First-principles data

We ran r2SCAN meta-GGA on an O atom (bonded to 3 In and 1 Zn; 3.28 Å from the defect) at interstitial H (charge +1; as a hydroxyl; nearest metals In at 2.6 Å, Zn at 2.6 Å, In at 2.7 Å, In at 3.1 Å and In at 3.2 Å) in In-Zn-O in the amorphous phase (In:Zn at. ratio 2:1) (remark: such values missed their lab check; a learned potential made the glass; includes a lasting rearrangement of the glass) and found that its quadrupole coupling C_Q of ¹⁷O is 3.32 MHz and its field-gradient asymmetry η is 0.15.
When Mn on Ga's site next to interstitial H in wurtzite GaN (space group P63mc) (charge +1, Cs symmetry, local vibrational mode: the 2nd highest of 4, a bend or wag of H across its bond to N) is calculated with r2SCAN meta-GGA (remark: may lie within the host's longitudinal optical band), the isotope shift of the harmonic wavenumber (¹⁵N in place of ¹⁴N at an N 1.02 Å from the defect's H) is -5.6 cm-1.
When TiO2 in the α-PbO2 structure with 2 Ti replaced by Gd and 1 oxygen vacancy in a cell of 8 formula units (minimum-energy configuration among those examined, symmetry P1, at zero applied stress) is calculated with r²SCAN+rVV10 (remark: not checked against measurements; the α-PbO2-type cell is probably only metastable; the α-PbO2-type cell is partly reconstructed; the α-PbO2-type cell's phonons weren't tested), the mean bond length of Ti is 1.912 Å, the effective coordination number of Ti is 5, the mean bond length of Gd is 2.334 Å and the effective coordination number of Gd is 6.9.
When the reaction H2* → 2 H* on Ru(0001) precovered with 1.9 dmbd per nm² (1.59 nm² cell, dmbd: 2,3-dimethylbutadiene) is calculated with r²SCAN+rVV10//rev-vdW-DF2 (remark: not checked against measurements; an adsorbed state may be short-lived), the reaction energy (each species adsorbed separately) is -0.85 eV.
We ran rev-vdW-DF2 on the dissociation of adsorbed H2O into adsorbed OH and H on CH2CHCH2-precovered Mo(110) (2.7 CH2CHCH2 per nm²) (periodic surface cell of 1.12 square nanometres) (remark: not checked against measurements) and found that its reaction energy (each species adsorbed separately) is -1.39 eV.
When gaseous Co(iPr-amd) (name: (N,N'-diisopropylacetamidinato)cobalt) is calculated with ωB97M-V//ωB97X-D3(BJ) (remark: a ground state's spin is unsure), the change in the anion's energy on relaxing from the neutral's geometry is -0.11 eV.
When the breakup of the free BeBr⁺ molecular ion into atomic beryllium and Br⁺ is calculated with ωB97M-V//ωB97X-D3(BJ) (remark: not checked against measurements), the dissociation energy at 0 K is 6.37 eV.
When an O atom (bonded to 1 In, 1 Ga and 1 Zn; 2.87 Å from the defect) at interstitial H (charge -1; as H on metal; nearest metals Ga at 1.6 Å, In at 2.5 Å, In at 2.5 Å, Zn at 2.6 Å and Ga at 2.6 Å) in amorphous InGaZnO4 of low density (5.53 g/cm³) is calculated with r2SCAN meta-GGA (remark: not checked against measurements; a learned potential made the glass; usually not the lowest form at this charge; without the cell's charged background, about 0.2 eV higher per unit of positive charge; with the core hole its sign may differ), the initial-state O 1s binding-energy shift (relative to its element's mean in the defect-free film) is -0.31 eV and the initial-state O 1s binding-energy shift (relative to the same atom without the defect) is -0.17 eV.
We ran DD-PBE0 on HSE06 geometries on a H(i)-H(i) pair in baddeleyite (O2Zr) (q = +1, S = 1/2, approximately C1 symmetry) (remark: this charge is never the stable one) and found that its net spin on all the H atoms is 0.01 electrons, its net spin on all the O atoms is 0.29 electrons and its net spin on all the Zr atoms is 0.69 electrons.
We ran r2SCAN meta-GGA on interstitial H near the Si(110)/SiO2 interface (2.2 Å into the Si from interface 1, bonded to 2 Si at charge +1, bonded to 1 Si at charge -1, Fermi level at the VBM of Si, against H2 molecules) (remark: one site in one model; not checked against measurements) and found that its formation energy (charge +1) is 0.67 eV, its formation energy (charge 0) is 1.61 eV and its formation energy (charge -1) is 2.10 eV.
We ran r²SCAN+rVV10 on one CH4 molecule in hydrogenated a-SiCN containing 39 atom % H (Si36N22C28H54 supercell) (bottleneck in one amorphous cell, ringed by 12 Si, 5 C and 7 N atoms, centred 1.4 Å from the closest atom of the unperturbed matrix, shortest contact d(H–H) = 1.85 Å) (remark: not checked against measurements; the glass is a bond-switching model) and found that its barrier to permeation (highest point of the easiest path through the glass, relative to the free gas) is 1.80 eV, its barrier to diffusion (highest point of the easiest path through the glass, relative to the lowest site) is 2.16 eV and its zero-point correction to the barrier to permeation is 0.15 eV.
We ran RPBE ΔSCF on r²SCAN+rVV10 geometries on a Cl atom (bonded to Ti, and to Ir of the surface; one of 2 alike) of intact adsorbed TiCl4 on Ir(111)-(2×2) with 0.25 ML of O in fcc sites (adsorbate coverage of 0.98 per nm²) (remark: not checked against measurements) and found that its core-level Cl 2p3/2 binding-energy shift (relative to Cl bonded to Ti in gaseous TiCl4, after adding the adsorbate-free surface's work function) is -2.30 eV.
When iPr-amd adsorbed on Ni/Si-terminated NiSi(010) (axes b < a < c) (iPr-amd: N,N'-diisopropylacetamidinate) is calculated with rev-vdW-DF2 (remark: this method missed its lab check), the formation energy (against CH4(g), NH3(g) and H2(g)) is 4.45 eV.
When SiH2 on an otherwise clean Rh(111) surface (coverage 1.01 per nm², reacted: split into SiH (on Rh) and H (on Rh), 1 Si-H bond opened) is calculated with vdW-DF2 (remark: the same calculation in r2SCAN+rVV10 missed its lab check; other products may be lower), the reactive adsorption energy from the gas (negative if exothermic) is -3.73 eV.
When a short-circuited Ru(0001)/Hf0.5Zr0.5O2(111)/Ru(0001) capacitor with a polar Pca2_1 film (6 cation planes thick, ordered alloy, hcp Ru strained to fit the film, abrupt single-domain model, polarization counted from cubic fluorite, with 1/2 O removed for each outermost cation at its top interface, at the top electrode) is calculated with PBEsol on r²SCAN+rVV10 geometries (remark: the same calculation in r2SCAN+rVV10 missed its lab check; includes any change in the interface's bonding), the change in the electron barrier on polarization switching (pointing away from the electrode minus toward it) is 0.01 eV.
When the O atom (of those within 4 Å) whose 1s level changes most at an O vacancy (charge 0) in amorphous In-Zn oxide (In:Zn = 1:2) is calculated with LAK ΔSCF on r²SCAN geometries (remark: not checked against measurements; a learned potential made the glass; some sites may ionize in a larger cell; some sites aren't minima in HSE06; some sites include a lasting rearrangement of the glass), the core-level O 1s binding-energy shift (relative to its element's mean in the defect-free film, mean over 8 sites) is -0.14 eV, the core-level O 1s binding-energy shift (relative to its element's mean in the defect-free film, lowest of 8 sites) is -0.68 eV, the core-level O 1s binding-energy shift (relative to its element's mean in the defect-free film, highest of 8 sites) is 0.60 eV and the scatter (1σ) of the core-level O 1s binding-energy shift (over 8 sites) is 0.39 eV.